| Crystal | Space group | Functional | ΔEf [eV per atom] | expt. |
|---|---|---|---|---|
| SrV2O6 | C2/m | PBEsol | -2.64 | - |
| PdPt3 | P63/mmc, No. 194 | r²SCAN | 0.03 | - |
| CrVO4-type AlPO4 | - | HSE06 | -2.69 | AlPO4 (phase not stated): formation enthalpy -1733.8 kJ/mol (single crystal, 298 K) |
| CuNbCl6 | P1 | r²SCAN+D4 | -1.34 | - |
| NaBiPo2 | R-3m | r²SCAN | -0.49 | - |
| YPd2Al | Fm-3m, No. 225 | r²SCAN | -0.86 | - |
| Cs2CrVBr6 | I4/mmm | r²SCAN+U+rVV10 | -1.48 | - |
| LuPaO4 | I41/amd, No. 141 | r²SCAN | -3.98 | - |
| YH | P-3m1 | PBEsol | -0.55 | - |
| BrF3 | Cmc21, No. 36 | r²SCAN | -0.92 | - |
| Ba2AlGeF2 | P63/mmc | r²SCAN+rVV10 | -2.32 | - |
| Cd6Ti6TeO20 | P1, No. 1 | r²SCAN | -2.35 | - |
| RbAu3 | P6/mmm, No. 191 | r²SCAN | -0.22 | - |
| Li2Co3O6 | C2/m, No. 12 | r²SCAN+U | -1.48 | - |
| Cs3BAs2 | C2/c, No. 15 | r²SCAN+rVV10 | -0.52 | - |
| KInGe2O6 | C2/c, No. 15 | r²SCAN | -1.91 | - |
| CaGa2Cl6 | R-3, No. 148 | r²SCAN+rVV10 | -1.78 | - |
| Th3Sb | I-4, No. 82 | r²SCAN | -0.48 | - |
| Na2(BF4)F | I41/amd, No. 141 | r²SCAN+rVV10 | -3.10 | - |
| La2V2C3 | C2/m, No. 12 | r²SCAN | -0.42 | - |
| Hf2Zr2CN3 | R-3m, No. 166 | PBEsol | -1.68 | - |
| LiBiCl4 | I41/a, No. 88 | r²SCAN+rVV10 | -1.51 | - |
| ordered AgBr0.5Cl0.5 | Amm2, No. 38 | vdW-DF-cx | -0.37 | - |
| BiNiO3 | R3c | r²SCAN | -1.15 | - |